DFT results

At the r2SCAN+rVV10 level, the (101) surface of CuIn3Se5 (P1) shows an E_surf of 0.5 J/m^2. According to r2SCAN meta-GGA, the (110) surface of Ba5AlI4 (I4/m, no. 87) has an E_surf of 0.2 J/m^2.